crystal  symmetry  case  method  result
ZrSc  Pmma, No. 51  3/3 superlattice  GGA-PBEsol  electron-phonon coupling constant λ 0.657; electrons' mean free path at 300 K 1.776 nm
SrMg$_3$Cu$_2$  P6/mmm, No. 191  -  TPSS  density of states within about 0.2 eV of the Fermi level 0.563 states/eV per atom
Ti$_2$MoGa  P4/mmm, No. 123  -  r²SCAN  density 6.881 g/cm³; mean distance to the nearest neighbour 2.726 Å; lattice constant a 3.251 Å; lattice constant c 5.967 Å; mean distance from the Ga site to its 14 nearest neighbours 2.939 Å
FrRb$_2$TaO$_4$  I$\bar{4}$2m, No. 121  lattice parameters set to FrK$_2$TaO$_4$ values  DFT-LDA  calculated smallest direct gap 3.630 eV
Cs$_2$Na$_2$HgSb$_2$  R$\bar{3}$m, No. 166  -  r²SCAN+D3(BJ)  lowest optical phonon at the zone centre (negative if imaginary) 21.34 cm⁻¹
antiperovskite La3AlN  Pm-3m  -  PET-OMAD-S (machine-learned potential)  bulk modulus 65 GPa
La3CuN3  P4/mmm  -  r²SCAN+SOC  energy of formation -1.3 eV/atom
KAgZn$_3$S$_3$O  Cm, No. 8  -  evGW0@r²SCAN  calculated band gap 1.8 eV